First-principles data

formula, symmetry, theory, result
SrAl2PtO6, R-3, r2SCAN, density 5.530 g/cm³; mean distance to the nearest neighbour 1.960 Å; lattice constant a 5.019 Å; lattice constant c 17.86 Å; mean distance from the Al site to its 3 nearest neighbours 1.879 Å
Hg2AuAg3O8, #2, HSE06, density 9.626 g/cm³; mean distance to the nearest neighbour 2.049 Å; lattice constant a 5.984 Å; lattice constant b 5.998 Å; lattice constant c 6.560 Å; mean distance from the Hg site to its 8 nearest neighbours 2.523 Å
Be3Cd2Se5, #119, HSE06, density 5.044 g/cm³; mean distance to the nearest neighbour 2.339 Å; lattice constant a 3.848 Å; lattice constant c 28.76 Å; mean distance from the Se site to its 4 nearest neighbours 2.412 Å
AlNb2Ti, #131, r2SCAN, density 6.308 g/cm³; mean distance to the nearest neighbour 2.619 Å; lattice constant a 5.114 Å; lattice constant c 5.248 Å; mean distance from the Al site to its 12 nearest neighbours 2.884 Å